Simulation summary

| Crystal | Case | Functional | Remark | Fragmentation energy at 0 K [eV] |
|---|---|---|---|---|
| gas-phase dissociation W(CO)5(py)⁺ → W(CO)5⁺ + pyridine | py: pyridine | ωB97M-V//ωB97X-D3(BJ) | not checked against measurements; far from the other functionals | 2.64 |
| gas-phase dissociation Zr(GeH3)(NMe2)3⁻ → Zr(GeH3)(NMe2)2 + NMe2⁻ | - | ωB97M-V//ωB97X-D3(BJ) | not checked against measurements | 3.78 |
| gas-phase dissociation Cr(CO)5(CNMe)⁺ → Cr(CO)5 + CNMe⁺ | CNMe: methyl isocyanide | ωB97M-V//ωB97X-D3(BJ) | not checked against measurements; far from the other functionals; the double hybrid and the other functionals disagree | 6.32 |
| gas-phase dissociation Se(OH)(OtBu)⁻ → Se(OH)⁻ + OtBu | - | ωB97M-V//ωB97X-D3(BJ) | not checked against measurements | 1.45 |
| gas-phase dissociation W(CO)5(py)⁻ → W(CO)5⁻ + pyridine | py: pyridine | ωB97M-V//ωB97X-D3(BJ) | not checked against measurements | 0.34 |
| gas-phase dissociation TiCl4(py)⁺ → TiCl4 + pyridine⁺ | py: pyridine | ωB97M-V//ωB97X-D3(BJ) | not checked against measurements | 0.39 |
| gas-phase dissociation Cu(acac)(py)⁺ → Cu(py)⁺ + acac | acac: acetylacetonato, py: pyridine | ωB97M-V//ωB97X-D3(BJ) | not checked against measurements; the double hybrid and the other functionals disagree | 3.13 |
| gas-phase dissociation Ti(NEt2)4⁺ → Ti(NEt2)3 + NEt2⁺ (rearranged) | - | ωB97M-V//ωB97X-D3(BJ) | not checked against measurements | 1.65 |